{"formula": "α-cristobalite SiO₂(101) with a single-silanol density of 4.9 nm⁻²", "case": "reaction O-SiH2(NMe2)* + NH3 → O-SiH2(NH2)* + HNMe2 (co-reactant's ligand exchange; following O-H* + SiH2(NMe2)2 → O-SiH2(NMe2)* + HNMe2; the grafted Si is bonded to one O of the surface), 1.63 nm² cell", "xc": "r2SCAN+rVV10", "remark": "this method missed its lab check on barriers; a higher saddle may lie on the way", "activation barrier (from the adsorbed state) [eV]": 0.69, "transition-state energy (relative to the separated reactants) [eV]": 0.04, "reverse barrier (from the adsorbed products) [eV]": 0.39, "overall barrier (largest rise from any state to a later one, desorption included) [eV]": 0.77}
{"formula": "Ge(100)-(2×1):F with one F per dimer atom", "case": "etch step (*Ge)2GeF2 + HCl(g) → (*Ge)GeClF2 + *GeH (HCl breaking the Ge-Ge back bond; once the site has reacted with 1 F2), 1.28 nm² cell", "xc": "HSE06-D3(BJ)//r2SCAN+rVV10", "remark": "r2SCAN+rVV10 missed its lab check on barriers", "activation barrier (from the adsorbed state) [eV]": 1.75, "transition-state energy (relative to the separated reactants) [eV]": 1.46, "reverse barrier [eV]": 1.51, "overall barrier (largest rise from any state to a later one) [eV]": 1.75}
{"formula": "β-Si3N4(0001) with 6.0 NH2 and 6.0 NH per nm²", "case": "reaction Si-N-H* + BCl3 → Si-N-BCl2* + HCl (next cycle's ligand exchange; following N-H* + SiCl4 → N-SiCl3* + HCl and then N-SiCl3* + NH3 → N-SiCl2(NH2)* + HCl and then N-SiCl2(NH2)* + NH3 → N-SiCl(NH2)2* + HCl and then N-SiCl(NH2)2* + NH3 → N-Si(NH2)3* + HCl; the grafted Si is bonded to one NH of the surface), 1.50 nm² cell", "xc": "r2SCAN+rVV10", "remark": "this method missed its lab check on barriers", "activation barrier (from the adsorbed state) [eV]": 0.96, "transition-state energy (relative to the separated reactants) [eV]": -0.81, "reverse barrier (from the adsorbed products) [eV]": 0.10, "overall barrier (largest rise from any state to a later one, desorption included) [eV]": 1.16}
{"formula": "Si(100)-(2×1):H (one H per dimer atom)", "case": "reaction Si-H* + Zr(NEtMe)4 → Si-NEtMe* + ZrH(NEtMe)3 (ligand's swap with surface hydrogen), 1.18 nm² cell", "xc": "r2SCAN+rVV10", "remark": "not checked against measurements; crowded by its periodic images; the saddle covers only part of the step", "activation barrier (from the adsorbed state) [eV]": 0.91, "transition-state energy (relative to the separated reactants) [eV]": 0.04, "reverse barrier (from the adsorbed products) [eV]": 0.56}
{"formula": "GaAs(100)-(2×2), ending in As dimers with one H each", "case": "etch step *Ga + *AsH + HF(g) + HF(g) → *Ga-F + *AsH-H + HF(g) (HF splitting its H-F bond over Ga and AsH, with a second HF as the proton's relay), 1.28 nm² cell", "xc": "rev-vdW-DF2//r2SCAN+rVV10", "remark": "not checked against measurements", "activation barrier (from the adsorbed state) [eV]": 0.96, "transition-state energy (relative to the separated reactants) [eV]": 0.22, "reverse barrier (from an intermediate) [eV]": 0.92}
{"formula": "fluorinated monoclinic ZrO2(-111), with 18.0 F per nm²", "case": "ligand transfer F* + BCl3 → Cl* + BFCl2, which hands Cl to a top Zr atom (originally bonded to 5 F and 3 O; already with 1 Cl in place of as many F), 1.33 nm² cell", "xc": "rev-vdW-DF2//r2SCAN+rVV10", "remark": "r2SCAN+rVV10 missed its lab check on barriers; a lower path may exist; a surface atom is also pulled from its site; the starting surface has a lower form; the surface is metastable, as it has a lower form", "activation barrier (from the adsorbed state) [eV]": 0.79, "transition-state energy (relative to the separated reactants) [eV]": 0.45, "reverse barrier (from the adsorbed products) [eV]": 0.62, "overall barrier (largest rise from any state to a later one, desorption included) [eV]": 0.79}